formula  symmetry  case  theory  remark  result
gas-phase bond cleavage in HfF3(OH)⁻ yielding HfF2(OH) + F⁻  -  -  ωB97M-V//ωB97X-D3(BJ)  not checked against measurements  ΔE_diss(0 K) 3.62 eV
gas-phase dissociative electron attachment e⁻ + TaCl4(OtBu) → TaCl3(OtBu)⁻ + Cl  -  -  ωB97M-V//ωB97X-D3(BJ)  not checked against measurements; far from the other functionals; spin-contaminated  0 K thermochemical threshold energy 2.29 eV
RuOF* dissociation to RuO* + F* on N/Ru(0001) with 5.9 N atoms/nm²  -  periodic surface cell of 1.02 square nanometres  r²SCAN+rVV10//rev-vdW-DF2  this method puts whole depositions too far uphill  ΔE_rxn (species adsorbed separately) -0.05 eV
monoclinic Ga2O3  -  v_Ga-Si_Ga, charge -1, spin 1/2, on the Ga site with 4 O at a mean 1.84 Å and the Ga site with 4 O at a mean 1.84 Å, about Cs symmetry, nucleus: Si with 6 O at 1.74 to 1.86 Å, part of the defect, 3.82 Å from the atom with the most spin  DD-PBE0 on HSE06 geometries  this charge is never the stable one; the isotropic part lacks core polarization  ²⁹Si isotropic hyperfine coupling constant 0.74 MHz; anisotropic HF interaction constant b for ²⁹Si (defined by A∥ = a + 2b) -0.28 MHz
Dy2O3  Ia-3  interstitial Li  r²SCAN  this charge state isn't settled  nearest-neighbour distance d_NN of Li (neighbour: O), charge 0 1.83 Å
α-Al2O3  R-3c  point defect Rh_Al, most stable geometry for each charge state  r²SCAN  not checked against measurements  relaxation volume ΔV_rel of the 0 charge state 5.7 Å3; rate of change of formation energy with (001) in-plane biaxial tensile strain at charge 0 -148 meV/%; slope of defect formation energy vs. axial tensile strain, uniaxial stress in the [100] direction, q = 0 -52 meV/%
clean Ge(100)-p(2×2) surface with asymmetric dimers  -  C atom (bonded to 3 H and C) of intact adsorbed EtSH, adsorbed at an areal density of 0.78/nm²  HSE06 ΔSCF on r²SCAN+rVV10 geometries  its lab check passed, but had no case like this  C 1s binding energy (referenced to the vacuum level of the adsorbate-free surface, calibrated to one measured line) 290.23 eV
wet-etch step in which aqueous OH⁻ breaks the Al-O bond of the Al2O3 cluster model Al(OH)F(H2O)-OAl(OH)2(H2O)  -  explicit solvation by 3 extra waters, 1 molar etchant, hydrolytic mechanism  ωB97M-V/SMD//B3LYP-D4  this method missed its lab check; the metal has fewer neighbors than in many solids, so may react far more easily than its film; the metal may hold too few waters; ωB97M-V's barriers on metals are below measured ones; forms with a further bridge, which can be much lower, were left out  gas-phase electronic component of the free-energy barrier at 25 °C 45.7 kJ mol⁻¹; implicit solvation term in ΔG‡ (25 °C) -14.7 kJ mol⁻¹; zero-point energy contribution to the Gibbs free energy of activation at 25 °C -3.0 kJ mol⁻¹; thermal enthalpy contribution to the Gibbs free energy of activation at 25 °C -2.5 kJ mol⁻¹; −TΔS contribution to ΔG‡ at 25 °C 5.6 kJ mol⁻¹
InMe3 adsorbed on Si(100)-(2×1), with one OH and one H on each dimer, and every OH on the same side of the row  -  coverage 0.85 per nm², intact  r²SCAN+rVV10  -  substrate deformation energy E_def,sub 0.10 eV; ΔE_def of the adsorbate 0.07 eV; E_int between the deformed adsorbate and surface -1.08 eV; dispersion component of the adsorption energy from the nonlocal correlation functional -0.33 eV
S vacancy with added 2 F near the interface of amorphous SiO2 on monolayer MoS2  -  1L-MoS2 side of interface 1, defect-interface separation 1.5 Å  r²SCAN+rVV10  one site in one model; the defect moves or rebonds away from this site; includes a wider rearrangement of the stack; not checked against measurements  passivation reaction energy (negative if exothermic) exchanging atoms with F2 molecules (Fermi level at mid-gap of monolayer MoS2) -5.91 eV; passivation reaction energy (negative if exothermic) from 2 HF, releasing H2 (Fermi level at mid-gap of monolayer MoS2) -0.28 eV
gaseous 1,3-diisopropyltriazene (Htriaz)  -  C atom (bonded to H, N and 2 C; C-N 1.46 Å, C-C 1.52 to 1.53 Å), free molecule  r²SCAN+rVV10  -  r(C-H) 1.09 Å
HfO2  -  knocked-on oxygen atom, monoclinic baddeleyite structure, axes a < b < c, β = 99°, bonded to 4 Hf, 192-atom cell at 0 K, kicked along [0.17 -1 0.28], 30° from pointing at a bonded neighbour, on a line that passes 1.1 Å from the Hf atom 1.9 Å ahead  r²SCAN molecular dynamics  not checked against measurements  stored defect energy after relaxation (35.7 eV PKA) 5.56 eV
underdense amorphous InGaZnO4 of density 4.75 g/cm³  -  In atom (neighbours O at 2.02, 2.05, 2.09, 2.19 and 2.28 Å; nearest metal Ga at 2.93 Å; 3.17 Å from the defect) at interstitial H (charge +1; as a hydroxyl; nearest metals Zn at 2.4 Å, In at 2.5 Å, Zn at 2.8 Å, Zn at 2.9 Å and Ga at 3.2 Å)  HSE06 ΔSCF on r²SCAN geometries  not checked against measurements; a learned potential made the glass; includes a lasting rearrangement of the glass; without the cell's charged background, about 0.2 eV higher per unit of positive charge  In 3d core-level binding energy shift relative to the In average in the defect-free film 0.03 eV
gaseous SiH(NH2)⁺  -  doublet, cation of: amidohydridosilicon  ωB97X-D3(BJ)  -  net Hirshfeld charge on the Si atom 0.79 e; charge from Hirshfeld population analysis on the lone H bound to the central Si 0.04 e; q_Hirshfeld(NH2 ligand) 0.17 e; Hirshfeld atomic spin population of silicon 0.81; Hirshfeld spin density on the terminal H of the central Si atom 0.13; Hirshfeld-integrated spin density on the amide (NH2) ligand 0.06
free-standing (001) slab of nonpolar orthorhombic (Pbcn) ZrO2 with 8 cation layers  -  bare slab, Miller indices for a 5.0 × 5.6 × 5.2 Å cell  r²SCAN+rVV10  not checked against measurements; the Pbcn crystal isn't quite a minimum; the film left that phase as it relaxed, and what it became depends on the search  slab energy in excess of the bulk crystal divided by the total area of both surfaces 1.657 J/m²; energy above the bulk monoclinic (P21/c) polymorph 507.5 meV per cation; absolute vacuum-level difference between the two surfaces 0.00 eV
ordered Hf0.5Zr0.5O2  Pc  point defect Ag_Hf, atomically ordered alloy, global-minimum geometry for each charge state q  r²SCAN  the supercell may bias an open shell's anisotropy; not checked against measurements  gradient of formation energy against tensile biaxial strain, (001) plane, charge -2, p-type limit (E_F at VBM) -57 meV/%; dE^f/dε under [100] uniaxial tension, charge state -2, E_F = E_V 8 meV/%
SiMe3(OEt) adsorbed on bare α-MoO3(010)  -  associative (non-dissociative) adsorption at 0.77 nm⁻²  r²SCAN+rVV10  the gap nearly closes, so it's sensitive to the cell and method; at best metastable, as a reacted form is lower in r2SCAN+rVV10  Bader net charge on the adsorbed molecule or its fragments 0.05 e; vacuum-level change caused by the adsorbate -0.20 eV
the gas-phase dissociative ionization e⁻ + Ir(C2H4) → Ir + C2H4⁺ + 2 e⁻  -  -  ωB97M-V//ωB97X-D3(BJ)  not checked against measurements; unsure, as CCSD(T) disagrees; includes a large, rough spin-orbit shift  0 K thermochemical threshold energy 12.13 eV
isolated neutral Cr–Zr atom pair  -  lowest electronic state found, relative to the separated-atom limit  scalar-relativistic PBE0  not checked against measurements  interaction energy at a separation of 0.6 Å 901.4 eV; interaction energy at a separation of 0.7 Å 525.1 eV; interaction energy at a separation of 0.8 Å 298.4 eV; interaction energy at a separation of 0.9 Å 171.6 eV; interaction energy at a separation of 1 Å 100.7 eV; interaction energy at a separation of 1.1 Å 59.59 eV
Σ37 (610)[001] symmetric tilt grain boundary in fcc Au  -  -  RPBE  not checked against measurements; a lower structure may exist  work of separation 0.99 J/m²
threefold-coordinated Si atom with one dangling bond and three O neighbours, near the interface between SiO2 and Si0.75Ge0.25(110) strained to the Si lattice  -  4.3 Å into the amorphous SiO2 from interface 2, total charge 0, reaction: Si• + HF → Si-F + H  r²SCAN + transition-state theory with a kT/h prefactor  one path at one site in one model; not checked against measurements  base-10 logarithm of the zero-point-corrected forward rate in s⁻¹ at 125 °C 6.0; base-10 logarithm of the zero-point-corrected forward rate in s⁻¹ at 400 °C 9.1; decadic logarithm of the ZPVE-corrected rate constant of the reverse reaction in s⁻¹ at 125 °C -9.2; decadic logarithm of the ZPVE-corrected rate constant of the reverse reaction in s⁻¹ at 400 °C 0.0
α-quartz GeO2  P3121  B on Ge's site, charge +1, spin 1, about C1 symmetry, nucleus: O with 2 Ge at 1.73 to 1.75 Å, 4.74 Å from the atom with the most spin  r²SCAN on HSE06 geometries  a lower, rearranged state exists  electric quadrupole interaction constant eQV_zz/h of O-17 -7.68 MHz; spin density integrated over the atom's Voronoi cell 0.046 electrons
gas-phase reaction Rh(hfac)(chd) + H2 → RhH(chd) + Hhfac  -  chd: 1,3-cyclohexadiene, hfac: hexafluoroacetylacetonato  CCSD(T)//PBE0-D3(BJ)  not checked against measurements; the saddle lies below the separated products; oxidative addition wasn't searched  single-step enthalpy of the transition state relative to separated reactants at 298 K 111.7 kJ mol⁻¹
wurtzite-structure Ga0.75Sc0.25N with 12.5% of its cation sites occupied by B  -  zero stress, one Ga30Sc12B6N48 special quasirandom structure (SQS)  r²SCAN  not checked against measurements  ε_⊥^S (static, E ⊥ c) 11.96; static dielectric tensor component ε_33 at fixed strain 14.33
bare Rh(111) surface  -  Cl atom (in BCl2; bonded to B, and to Rh of the surface; one of 2 alike) of reacted BCl3 (split into BCl2 (on Rh) and Cl (on Rh)), adsorbed at an areal density of 1.01/nm²  r²SCAN ΔSCF on r²SCAN+rVV10 geometries  not checked against measurements; other products may be lower  chemical shift of the chlorine 2p3/2 binding energy relative to chlorine bonded to boron in BCl3 vapour, corrected by adding the work function of the adsorbate-free surface -2.91 eV; Cl 2p3/2 BE shift, initial-state part (adsorbate-free surface WF added, reference: Cl bonded to B in gas-phase BCl3) 0.26 eV; final-state relaxation contribution to the Cl 2p3/2 chemical shift from chlorine bonded to boron in the free BCl3 molecule, vacuum-referenced by adding the adsorbate-free surface's work function -3.17 eV
ordered Mg0.5Zn0.5Ag  Fm-3m  crystal structure from r2SCAN  r²SCAN  -  Fermi velocity averaged over the Fermi surface 14.4 ×10⁵ m/s
third intermediate in the aqueous cleavage of the Si-N bond of Si(NH2)2(OH)-NHSiH3 (a cluster model of silicon nitride) by HF with H3PO4  -  3 further explicit waters, etchant at 1 mol/L, its parts already together, associative path; at this point: adduct  B3LYP-D4/C-PCM  -  distance between the central Si and the leaving N 1.962 Å; Si–F distance to the incoming group 1.707 Å; bond angle between the newly attached and departing groups 88 deg
cell of 16 MgO formula units in the NaCl structure with 2 Be substituting for Mg  -  one quasi-random cell, (111) film at 0% biaxial strain, space group Cm, pseudocubic axes a ≤ b ≤ c  PBEsol  the same calculation in r2SCAN+rVV10 missed its lab check; r2SCAN+rVV10 missed a lab check of how strain shifts anatase's soft mode  a-axis soft-mode frequency 440 1/cm; ω_soft (E ∥ b) 440 1/cm; soft-mode frequency along the c axis 388 1/cm; Δε_soft/ε_ion along a 0.14; b-axis soft-mode contribution normalized to the b-axis ionic dielectric constant 0.13; relative weight of the soft mode in the phonon part of the permittivity (E ∥ c) 0.34
c-BN  -  point defect As_i  r²SCAN with HSE06 band edges  a lower state may be missing; not converged with the cell's size; the guest may have taken a host atom's site; such peaks were too low in GaN  emission peak energy for radiative hole capture in charge state 0 1.15 eV
gaseous LaCl2I  -  name: dichloroiodolanthanum  CCSD(T)//ωB97X-D3(BJ)  not checked against measurements; probably a little low, as the bonds to iodine come out too short  VEA 1.52 eV; anion vertical electron detachment energy (VEDE) 1.72 eV
gas-phase dissociation GeEtCl2 → GeEtCl + Cl  -  -  B2GP-PLYP-D3(BJ)//ωB97X-D3(BJ)  not checked against measurements  dissociation energy at 0 K 2.68 eV
iridium (211) substrate carrying an adsorbed layer of atomic aluminum  -  periodic surface cell of 1.09 square nanometres  optB88-vdW//rev-vdW-DF2  not checked against measurements; lies above a mixture of thinner and denser layers in rev-vdW-DF2  average formation energy per adsorbate at a coverage of 9.1 nm⁻², relative to bulk Al -1.76 eV; average formation energy per adsorbate at a coverage of 11.9 nm⁻², relative to bulk Al -1.56 eV; average formation energy per adsorbate at a coverage of 12.8 nm⁻², relative to bulk Al -1.44 eV